DFT results

Q: What does RPBE ΔSCF on r2SCAN+rVV10 geometries give for a surface Ru atom (bonded to 6 Al and 4 Ru, and to N and Ta of the adsorbate; 0.3 Å above the adsorbate-free surface's top heavy atom; one of 2 alike) beside reacted Ta(NMe2)5 (split into C8H24N4Ta (on Al and Ru), C2H5N (on Al and Ru) and H (on Ru)) on bare RuAl(110) (coverage 1.00 per nm²) (remark: its lab check passed, but had no case like this; other products may be lower)?
A: The Ru 3d5/2 CLS relative to the substrate component is 0.46 eV.